With r²SCAN, we obtain for LaMn7Pt24 in Pm-3m a bulk modulus of 208 GPa.

Calculations on Ag8Mg3PdSi4Se16 in P-4m2 with HSEsol yield a density of 5.16 g/cm³.

Calculations on ScSiSb in P4/nmm with r²SCAN yield a volume of 20.6 Å³ per atom.

Calculations on BaPa2P4 (100) in I-42d with GGA-PBEsol (remark: perhaps lowered by a distortion) yield a surface energy of 0.98 J/m².